DFT results

Within r2SCAN+rVV10, rhombohedral HgB2S4 [R-3] is found to have a total magnetic moment per atom of 0.00 Bohr magnetons per atom.
Within r2SCAN+D4, AsN3S12Cl4 [Cm] is found to have a crystal density of 1.97 g cm⁻³ and a decomposition energy (negative if stable) of 179 meV atom⁻¹.
Within r2SCAN+U, orthorhombic NaNiO2 [Imma] is found to have a formation energy from the elements of -1.30 eV atom⁻¹.
cubic TlBr3 [I4_132] (temperature: 300) was studied in Boltzmann equation in PET-MAD (on a structure that the potential relaxed and DFT didn't), where its phonon mean free path at 50% cumulative lattice thermal conductivity at 300 K (BTE, machine-learning potential) equals 10.2 nm.